## MoPt6Ni5 (space group Immm)
GGA-PBEsol results
magnetic moment: 0.18 μB per atom

## Sn3GeO8 (space group Cm), point defect V_O[0] (site 5 of 8), 36-atom cell
DD-r²SCANH results
theoretical widest gap near the Fermi level: 3.759 eV
theoretical gap between filled and empty levels: 3.759 eV

## Sr2CoNbO6 (space group Fm-3m), La substituting for Sr, 1 in 8
PBEsol+DMFT results
largest lasting moment of a d shell in the paramagnet: 3.674 μB
largest instantaneous moment of a d shell: 3.716 μB

## Rh2AgAuP4O16 (space group C2/m)
GGA-PBEsol results
remark: doubtful
formation energy: -1.48 eV per atom

## PtIn2 (space group Fm-3m)
LDA results
density of states within about 0.4 eV of the Fermi level: 0.372 states/eV per atom

## anti-NiAs-type NbN, point defect Ga_Nb, 1 in 24
r²SCAN results
substitution energy: 4.07 eV

## Ga5N2P2Sb (11-20) surface (space group R3m), 3.6 Å film
r²SCAN results
mean distance to the nearest neighbour: 2.059 Å
distance between the film's outermost nuclei: 3.207 Å
shortest distance between two atoms: 1.857 Å

## CoNi4Cu2 (space group C2/m)
r²SCAN results
magnetic moment: 0.62 μB per atom